First-principles data

| compound | space group | case | functional | remark | result |
|---|---|---|---|---|---|
| CoK2S2 | Ibam, No. 72 | at 300 K | r2SCAN+rVV10 | - | frequency at which the normalised accumulated lattice thermal conductivity reaches 50% 49 cm-1; frequency at which the normalised accumulated lattice thermal conductivity reaches 90% 118 cm-1 |
| La2Mn2O3Se2 | I4/mmm, No. 139 | - | r²SCAN | - | ω_max 531 cm-1; highest LO phonon frequency at Γ 521 cm-1; DOS-weighted average phonon frequency ωav 210 cm-1; Debye temperature from the mean phonon frequency 402 K; largest phonon band gap 0 cm-1; E_ZPE 39.0 meV/atom |
| FGaO4S | C2/c, No. 15 | - | r²SCAN | - | wavenumber of the most intense infrared band 1142 cm-1; intensity of the strongest infrared line 1234 km/mol; total IR intensity 4453 km/mol; largest ωLO among the polar modes 1271 cm-1 |
| SrAl2Te4 | P4/nbm | - | r2SCAN+rVV10 and r2SCAN | - | electron Fröhlich coupling constant 0.742; binding energy of the electron polaron 18 meV; conduction-band polaron mass 0.33 m_0; mean polar LO phonon energy 23 meV |
| BaMg2Si2O7 | C2/c | - | r²SCAN | - | rms vibrational amplitude of Ba in the a direction at 298 K 0.106 Å; square root of the b-axis mean-square displacement of Ba at 298 K 0.095 Å; rms thermal displacement of Ba atoms parallel to c at 298 K 0.084 Å; rms vibrational amplitude of Mg in the a direction at 298 K 0.102 Å; square root of the b-axis mean-square displacement of Mg at 298 K 0.085 Å; rms thermal displacement of Mg atoms parallel to c at 298 K 0.081 Å |
| Ga2GeMgN4 | I-42m, No. 121 | p-type carriers | r2SCAN with spin–orbit coupling | - | S at carrier concentration 1e+18 cm⁻³ and T = 900 K 813 uV/K; S at carrier concentration 1e+19 cm⁻³ and T = 900 K 615 uV/K; S at carrier concentration 1e+20 cm⁻³ and T = 900 K 417 uV/K; S at carrier concentration 1e+21 cm⁻³ and T = 900 K 227 uV/K |
| BaIn2Te4 | P4/nbm, No. 125 | - | r2SCAN and r2SCAN+rVV10 | - | largest ωLO among the polar modes 195 cm-1 |
| La3VO6 | Cmc21 | at 600 K | r2SCAN+U | - | cubic anharmonic force as a percentage of the harmonic force at classical thermal displacements 23; percentage of the inverse lifetime of heat-carrying phonons due to four-phonon collisions 13; off-diagonal contribution to lattice thermal conductivity in percent 36 |
| Ba3NaS6Ta | R-3c, No. 167 | at 300 K | r2SCAN+rVV10 | - | phonon thermal conductivity along the a axis 1.7 W/(m·K); lattice thermal conductivity along the b axis 1.7 W/(m·K); lattice thermal conductivity along the c axis 1.7 W/(m·K) |
| Ag2S3SeSnSr | P1, No. 1 | at 300 K | r2SCAN+rVV10 | - | median phonon MFP for thermal transport 8.4 nm; median group velocity of heat-carrying phonons 1.5 km s⁻¹; median τ of heat-carrying phonons 5.2 ps |
| Zr2CuGe4 | Cmcm | - | r²SCAN | - | Zr RMS displacement per axis at 298 K 0.062 Å; Cu RMS displacement per axis at 298 K 0.082 Å; Ge RMS displacement per axis at 298 K 0.073 Å |
| GeScSe3 | Cmc2_1, No. 36 | p-type carriers | r2SCAN with spin–orbit coupling | The undoped crystal's own electrons and holes change the coefficient by 10 μV/K or more up to 10²¹ per cm³ at 300 K, up to 10²¹ at 600 K and up to 10²¹ at 900 K, and the second set's often at heavier doping and lower temperature too. Those values, of which some even have their sign reversed, hang on the overlap, and on giving electrons and holes the same relaxation time. r2SCAN can close a real gap. HSE06 gives these bands no gap | S at carrier concentration 1e+18 cm⁻³ and T = 300 K 0 uV/K; S at carrier concentration 1e+19 cm⁻³ and T = 300 K 0 uV/K; S at carrier concentration 1e+20 cm⁻³ and T = 300 K 0 uV/K; S at carrier concentration 1e+21 cm⁻³ and T = 300 K 0 uV/K |
| Ba2SrCaSe4 | P2/m | at 600 K | r2SCAN+rVV10 | - | lattice component of thermal conductivity (κl) 2.3 W/(m·K); isotopically pure lattice thermal conductivity 2.3 W/(m·K); phonon thermal conductivity for a grain size of 100 nm 1.7 W/(m·K); lattice thermal diffusivity 1.8 mm²/s; CV/V 1.29 MJ/(m³ K); heat-capacity-weighted anharmonic phonon linewidth as a percentage of frequency 3.0 |
| FFeO4Se | C2/c, No. 15 | at 300 K | r2SCAN+U | - | frequency at which the normalised accumulated lattice thermal conductivity reaches 50% 63 cm-1; frequency at which the normalised accumulated lattice thermal conductivity reaches 90% 282 cm-1 |
| AsBaCu | P-6m2, No. 187 | - | r2SCAN+rVV10 and r2SCAN | - | largest squared electromechanical coupling factor for thickness-shear vibration 1.2 %; largest thin-film piezoelectric coefficient e31,f 0.39 C/m2; maximum piezoelectric energy-harvesting figure of merit (FOM) 0.88 GPa |
| C14H8Li2O4 | P21/c | electrons | r2SCAN with spin–orbit coupling | - | S at carrier concentration 1e+18 cm⁻³ and T = 900 K -759 uV/K; S at carrier concentration 1e+19 cm⁻³ and T = 900 K -561 uV/K; S at carrier concentration 1e+20 cm⁻³ and T = 900 K -362 uV/K; S at carrier concentration 1e+21 cm⁻³ and T = 900 K -156 uV/K |
| AlPPt5 | P4/mmm, No. 123 | - | r²SCAN | - | a-axis resistivity at 300 K 25 μΩ-cm; resistivity parallel to c at 300 K 16 μΩ-cm |
| AuBaF6 | P-1, No. 2 | at 300 K | r²SCAN | - | cubic anharmonic force as a percentage of the harmonic force at classical thermal displacements 20; percentage of the inverse lifetime of heat-carrying phonons due to four-phonon collisions 10; off-diagonal contribution to lattice thermal conductivity in percent 9 |
| genthelvite (Be3O12SSi3Zn4) | - | - | r²SCAN | - | position of the strongest Raman peak 887 cm-1; percent area of the most intense Raman band 40; scattering efficiency of the strongest Raman line 21 ×10⁻⁹ per cm per sr; spectrally integrated Raman efficiency (all bands) 54 ×10⁻⁹ per cm per sr; isotropic average of the electronic dielectric tensor 3.07 |
| Cr4FeLiO8 | F-43m, No. 216 | - | r2SCAN+U | - | average on-site force constant of Li 72 N/m; average on-site force constant of Fe 289 N/m; average on-site force constant of Cr 379 N/m; average on-site force constant of O 237 N/m |
| CuHfInS4 | Imma, No. 74 | - | r²SCAN | - | Cu RMS displacement per axis at 0 K 0.051 Å; In RMS displacement per axis at 0 K 0.042 Å; Hf RMS displacement per axis at 0 K 0.036 Å; S RMS displacement per axis at 0 K 0.050 Å |
| SbSe3Si | R-3, No. 148 | p-type carriers | r2SCAN with spin–orbit coupling | The undoped crystal's own electrons and holes change the coefficient by 10 μV/K or more up to 10¹⁹ per cm³ at 900 K, and the second set's often at heavier doping and lower temperature too. Those values hang on the gap, and on giving electrons and holes the same relaxation time. r2SCAN usually makes a gap too narrow. HSE06 gives these bands a gap of 0.89 eV | S at carrier concentration 1e+18 cm⁻³ and T = 900 K 201 uV/K; S at carrier concentration 1e+19 cm⁻³ and T = 900 K 415 uV/K; S at carrier concentration 1e+20 cm⁻³ and T = 900 K 237 uV/K; S at carrier concentration 1e+21 cm⁻³ and T = 900 K 92 uV/K |
| InLiO7P2 | P2_1, No. 4 | - | r²SCAN | - | average phonon frequency of the Li atoms 355 cm-1; average phonon frequency of the In atoms 174 cm-1; average phonon frequency of the P atoms 646 cm-1; average phonon frequency of the O atoms 522 cm-1 |
| BF4Rb | Pnma, No. 62 | p-type carriers | r2SCAN with spin–orbit coupling | The holes are so heavy that they may hop rather than move in bands, which the calculation assumes | S at carrier concentration 1e+18 cm⁻³ and T = 300 K 894 uV/K; S at carrier concentration 1e+19 cm⁻³ and T = 300 K 695 uV/K; S at carrier concentration 1e+20 cm⁻³ and T = 300 K 497 uV/K; S at carrier concentration 1e+21 cm⁻³ and T = 300 K 299 uV/K |
| Ti3TaC4 | Pm-3m | - | r²SCAN | - | scattering efficiency of the strongest Raman line 0 ×10⁻⁹ per cm per sr; spectrally integrated Raman efficiency (all bands) 0 ×10⁻⁹ per cm per sr |
| CdCu2SSe3Sn | Cm, No. 8 | n-type carriers | HSE06 with spin–orbit coupling | - | S at carrier concentration 1e+18 cm⁻³ and T = 600 K -303 uV/K; S at carrier concentration 1e+19 cm⁻³ and T = 600 K -133 uV/K; S at carrier concentration 1e+20 cm⁻³ and T = 600 K -50 uV/K |
| F8MgO2V2 | C2/m, No. 12 | - | HSE06 | - | electronic contribution to the dielectric constant 2.22; refractive index n 1.49; optical anisotropy Δn 0.058; below-gap reflectance 0.039; electronic contribution to the polarizability 12.4 Å³ per formula unit |
| Sr3Ga3SbSi2O14 | P321 | - | r²SCAN | signs depend on the cell's orientation | e11 -0.41 C/m2; e14 0.06 C/m2 |
| KZn(CO3)F | P-6c2 | - | r²SCAN | - | position of the strongest Raman peak 333 cm-1; percent area of the most intense Raman band 34; scattering efficiency of the strongest Raman line 32 ×10⁻⁹ per cm per sr; spectrally integrated Raman efficiency (all bands) 95 ×10⁻⁹ per cm per sr; isotropic average of the electronic dielectric tensor 2.47 |
| BeHgTe2 | Cm, No. 8 | - | r2SCAN with spin–orbit coupling | The undoped crystal's own electrons and holes change the coefficient by 10 μV/K or more up to 10¹⁸ per cm³ at 900 K, and the second set's often at heavier doping and lower temperature too. Those values hang on the gap, and on giving electrons and holes the same relaxation time. r2SCAN usually makes a gap too narrow. HSE06 gives these bands a gap of 1.37 eV | Seebeck coefficient along the maximum-conductivity direction at zero doping and T = 600 K 341 uV/K; Seebeck coefficient along the maximum-conductivity direction at zero doping and T = 900 K 188 uV/K; Seebeck coefficient α without doping (second most conductive axis, T = 600 K) -574 uV/K; Seebeck coefficient α without doping (second most conductive axis, T = 900 K) -444 uV/K; thermoelectric power of the undoped crystal along its least conducting principal axis at 600 K 135 uV/K; thermoelectric power of the undoped crystal along its least conducting principal axis at 900 K 136 uV/K |
| PbSnTe2 | P4/mmm, No. 123 | - | r2SCAN+rVV10 | - | percent a-axis strain at 1% volumetric strain 0.33; axial strain εc (%) at a volume strain of 1% 0.34 |
| LaSnSbO6 | P312 | - | r²SCAN | - | static εr 13.6 |